Compound & Space group & Theory & Result \\
\hline
ordered Sr0.5Ca0.5Se0.5Te0.5 & R3m & DFT-PBEsol & θD from elastic constants 257.2 K \\
Pd2PtTe6 & R-3 & PET-OMAD-S (machine-learned potential) & isotropic aggregate VS 1.839 km s⁻¹; θD from elastic constants 213.1 K \\